Computed values

Within RPA@r2SCAN, Mg2TeS (Cm) (remark: doubtful: it includes the strain energy of another functional's geometry) is found to have an energy of mixing from MgTe and MgS in the R-3m structure of 62.87 meV/atom.